DFT results

Ag1 Ca2 In5 (space group I4/mmm) by DFT-r2SCAN → interband ε2 (3 eV) 4.8, interband ε2 (5 eV) 4.5
Br12 Sn5 Tl1 (space group C2/m) by r2SCAN+rVV10 → states at the Fermi level 0.30 per eV per atom
NaLi4Zn3F12 (space group Im-3) by DFT-r2SCAN → nearest neighbours (Zn–F) 1.91 Å, nearest neighbours (Li–F) 1.97 Å, nearest neighbours (Na–F) 2.67 Å
Cu2 Mg2 Rh1 (space group R-3m) by DFT-r2SCAN → electrons per atom (filled shells, Rh 4d) 9.0, band centre from the Fermi level (filled shells, Rh 4d) -2.06 eV, electrons per atom (filled shells, Cu 3d) 9.8, band centre from the Fermi level (filled shells, Cu 3d) -2.77 eV
Al1 Ca1 Rh1 (space group Pnma) by DFT-r2SCAN → field gradient Vzz (Al) -0.61 ×10²¹ V/m², field gradient's asymmetry (Al) 0.27, quadrupole coupling size (Al) 2.17 MHz, highest NQR line (Al) 0.642 MHz
δ-Pd2Al3 by DFT-r2SCAN → wavelength (dip in reflectance) 410 nm, reflectance (dip in reflectance) 35 %
Ni1 Pt5 (space group P-62m) by DFT-r2SCAN → volume 15 Å³/atom
Ca2Mg3Al (space group R-3m) by DFT-r2SCAN → states at the Fermi level 0.61 per eV per atom
Ca2 Pt4 Y3 (space group P21/c) by DFT-r2SCAN → states at the Fermi level 0.53 per eV per atom
Cu2 La2 O5 (space group C2/c) by DFT-r2SCAN → mean electron mass 7.80 m_e
MgAg7In4 (space group P-1) by DFT-r2SCAN → volume 20 Å³/atom
Ag1 O4 Pd1 Rh1 (space group Imma) by DFT-r2SCAN → electron density of states mass 0.68 m_e, effective density of conduction states at 300 K 1.4e+19 per cm³, distance to the next conduction band 0.46 eV, hole mass 2.1 m_e, hole density of states mass 4.3 m_e, effective density of valence states at 300 K 2.3e+20 per cm³
CaMnOSe (space group Pca21) by DFT-r2SCAN → field gradient Vzz (Ca) -2.19 ×10²¹ V/m², field gradient's asymmetry (Ca) 0.54, quadrupole coupling size (Ca) 2.16 MHz, highest NQR line (Ca) 0.448 MHz, field gradient Vzz (Mn) 7.42 ×10²¹ V/m², field gradient's asymmetry (Mn) 0.28
Ba3 In1 Sr3 Zn2 (space group P-62m) by DFT-r2SCAN → net moment 0.1 μB/atom
BaFe2C2 (space group I4/mmm) by DFT-r2SCAN → reflectance (450 nm) 31 %, reflectance (550 nm) 42 %, reflectance (633 nm) 52 %, reflectance (650 nm) 53 %
Cs2PtI2Br4 (space group I4/mmm) by r2SCAN+rVV10 → calculated least direct gap 0.91 eV, calculated band gap with spin-orbit coupling 0.62 eV
As1 Sb1 Sr1 (space group P21/m) by r2SCAN+rVV10 → elastic constant (C11) 80.3 GPa, elastic constant (C12) 36.4 GPa, elastic constant (C13) 28.3 GPa, elastic constant (C22) 90.8 GPa, elastic constant (C23) 10.3 GPa, elastic constant (C33) 68.3 GPa
Cs1 H1 (space group Pm-3m) by r2SCAN+rVV10 → calculated least direct gap 3.13 eV; vs experiment: Cs1 H1 (Fm-3m): band gap 4.4 eV (at zero pressure)
Cu1 Mn1 Rh14 (space group P4/mmm) by DFT-r2SCAN → quadrupole coupling size (Cu) 5.76 MHz, highest NQR line (Cu) 2.88 MHz
La3 Mg4 Sn4 (space group Immm) by DFT-r2SCAN → magnetisation 0.027 T, spin polarisation at Fermi level 29 %
B4 Nb1 Ta1 (space group Immm) by DFT-r2SCAN → reflectance (450 nm) 67 %, reflectance (550 nm) 70 %, reflectance (633 nm) 70 %, reflectance (650 nm) 71 %
Cl2 I1 In1 (space group C2/m) by r2SCAN+rVV10 → mean Bader basin volume (In) 14.9 Å³, mean Bader basin volume (I) 45.4 Å³, mean Bader basin volume (Cl) 31.1 Å³
NiIr2Pt (space group Pmm2) by DFT-r2SCAN → resistivity times mean free path along worst axis 7.56 ×10⁻¹⁶ Ω m², spin polarisation of current -14 %
Y4Ni3RuSi4 (space group P-4m2) by DFT-r2SCAN → calculated band gap 0.0 eV
Ir1 Mg1 P1 (space group Pnma) by DFT-r2SCAN → states at Fermi level with spin-orbit coupling 0.27 per eV per atom, cohesive energy with spin-orbit coupling 4.51 eV/atom
Ge1 Mn1 O6 Rh1 (space group P42nm) by DFT-HSE06 → sizes of the largest moments within atomic spheres (Mn) 2.62 μB, sizes of the largest moments within atomic spheres (Rh) 0.55 μB
Ir2 Rh1 Y4 (space group R-3m) by DFT-r2SCAN → energy of formation -0.9 eV/atom
Ag4 Bi1 Sn3 Sr2 (space group P-4m2) by DFT-r2SCAN → mean Bader basin volume (Sr) 21.4 Å³, mean Bader basin volume (Ag) 25.1 Å³, mean Bader basin volume (Sn) 29.3 Å³, mean Bader basin volume (Bi) 32.0 Å³
Al3 Ba2 Pd2 (space group C2/m) by DFT-r2SCAN → field gradient Vzz (Ba) -22.1 ×10²¹ V/m², field gradient's asymmetry (Ba) 0.52, quadrupole coupling size (Ba) 126 MHz, highest NQR line (Ba) 66.0 MHz, field gradient Vzz (Pd) 8.68 ×10²¹ V/m², field gradient's asymmetry (Pd) 0.54
Al2 Mg1 Y1 (space group P4/mmm) by DFT-r2SCAN → shear modulus 59.5 GPa, Young's modulus 138 GPa, Poisson ratio 0.16, density 3.33 g/cm³, hydrostatic bulk modulus 66.9 GPa, universal anisotropy index 0.14
As2 Ba3 P1 (space group P-62m) by r2SCAN+rVV10 → nearest neighbours (P–P) 2.25 Å, nearest neighbours (As–As) 2.53 Å, nearest neighbours (Ba–P) 3.25 Å, nearest neighbours (Ba–As) 3.29 Å
In1 Pb3 Y2 (space group Cmmm) by DFT-r2SCAN → absorption of a small sphere in water (400 to 700 nm) 14 μm²/μm³, absorption of a small sphere in water (700 to 1350 nm) 4.2 μm²/μm³